First-principles data

harmonic transition-state theory on r2SCAN+rVV10//rev-vdW-DF2 gives the reaction Ru(EtCp)(dmpd)* → Ru(EtCp)* + dmpd* on Ru(10-15) (dmpd: 2,4-dimethylpentadienyl) (remark: the same calculation in rev-vdW-DF2 missed its lab check on barriers; the barrier may be far too high, as the path may not begin at the reactant's lowest pose) a decadic logarithm of the forward rate coefficient in s⁻¹ at 200 °C of 6.8, a decadic logarithm of the forward rate coefficient in s⁻¹ at 300 °C of 7.8, a decadic logarithm of the forward rate coefficient in s⁻¹ at 400 °C of 8.5, a 300 °C reverse rate constant per site at unit coverages, log10(k/s⁻¹) of -15.5 and a log10 of the reactive uptake coefficient per gas-surface collision at T = 300 °C of 0.0.